Simulation summary

## Ta2NbP in Cmcm, (010) surface, 9.6 Å film
r²SCAN+SOC results
remark: doubtful: it includes the strain energy of another functional's geometry
surface energy: 2.71 J/m²

## Pt5Pd4 in Immm, (001) surface, 5.8 Å film
PET-MAD-S 1.6 (machine-learned potential) results
surface energy: 1.96 J/m²

## Hf2ZrIrN in Cmcm, (1 1 0)-oriented surface, d_slab = 6.2 Å
r²SCAN+rVV10+SOC results
remark: doubtful: it includes the strain energy of another functional's geometry
surface energy: 2.42 J/m²

## CaY3 in P-6m2, (11-20)-oriented surface, d_slab = 7.2 Å
HISS results
remark: doubtful: it includes the strain energy of another functional's geometry
surface energy: 0.86 J/m²

## tetragonal Ba2CaReO6, (1 0 0)-oriented surface, d_slab = 8.8 Å
PET-OMAD-S (machine-learned potential) results
surface energy: 0.95 J/m²

## SrHN in Pnma, (0 0 1)-oriented surface, d_slab = 11.1 Å
SG4 results
remark: doubtful: it includes the strain energy of another functional's geometry
surface energy: 0.39 J/m²

## Zr4Mn in I4/m, (1 0 1)-oriented surface, d_slab = 8.9 Å
vdW-DF-C09 results
remark: doubtful: it includes the strain energy of another functional's geometry
surface energy: 2.35 J/m²

## monoclinic trinickel tetraselenide, (0 0 1)-oriented surface, d_slab = 10.5 Å
PET-OMAD-S (machine-learned potential) results
surface energy: 1.05 J/m²

## ordered Cs0.2Rb0.8I in R-3m, (11-20)-oriented surface, d_slab = 5.2 Å
PET-OMat-S (machine-learned potential) results
surface energy: 0.12 J/m²

## Rb2PdH2 in I4/mmm, (0 0 1)-oriented surface, d_slab = 19.0 Å
AM05 results
surface energy: 0.09 J/m²

## RuRh2NiAl4 in P4mm, (110) surface, 8.4 Å film
r²SCAN+rVV10 results
surface energy: 2.37 J/m²

## Fe2Pt3 in Fdd2, (0 1 0)-oriented surface, d_slab = 12.9 Å
HSE06 hybrid DFT results
remark: doubtful: it includes the strain energy of another functional's geometry
surface energy: 1.74 J/m²

## CrNiP in Pnma, (0 1 0)-oriented surface, d_slab = 7.0 Å
DFT (PBEsol) results
remark: not the ground state
surface energy: 2.25 J/m²

## Ir2PdSi2 in P4/mbm, (100) surface, 7.0 Å film
r²SCAN+SOC results
surface energy: 2.17 J/m²

## AlB2P2As in I-4m2, (1 0 0)-oriented surface, d_slab = 5.2 Å
r2SCAN meta-GGA results
remark: doubtful: the cell's symmetry or starting geometry may have kept it from a lower structure
surface energy: 1.29 J/m²

## RhAl8 in I4/mmm, (1 0 0)-oriented surface, d_slab = 12.6 Å
WC results
remark: doubtful: it includes the strain energy of another functional's geometry
surface energy: 1.23 J/m²

## Ba8Ca in I4/mmm, (0 0 1)-oriented surface, d_slab = 9.4 Å
HISS results
remark: doubtful: it includes the strain energy of another functional's geometry
surface energy: 0.30 J/m²

## Al8Si in I4/mmm, (101) surface, 10.8 Å film
PET-OMat-S (machine-learned potential) results
surface energy: 0.91 J/m²

## zirconia (ZrO2) in C2/m, (1 1 0)-oriented surface, d_slab = 9.0 Å
DFT (PBEsol) results
surface energy: 0.79 J/m²
observed: ZrO2 (monoclinic, P21/c): mean surface energy 1.9 J/m² (surface enthalpy, derived from calorimetric data)

## ScZrSnC in P-6m2, (11-20)-oriented surface, d_slab = 8.3 Å
DFT (PBEsol) results
surface energy: 1.98 J/m²

## TiVC in I-4m2, (1 0 0)-oriented surface, d_slab = 8.2 Å
rMS-RPBEl results
remark: doubtful: it includes the strain energy of another functional's geometry
surface energy: 2.01 J/m²

## Pd3Au4 in Immm, (0 1 0)-oriented surface, d_slab = 5.9 Å
DFT (PBEsol) results
surface energy: 1.64 J/m²

## AuZn5 in P21/m, (010) surface, 8.0 Å film
r2SCAN meta-GGA results
surface energy: 1.03 J/m²

## InAl3As3Sb in P3m1, (11-20)-oriented surface, d_slab = 10.4 Å
DFT-LDA results
remark: doubtful: it includes the strain energy of another functional's geometry
surface energy: 0.67 J/m²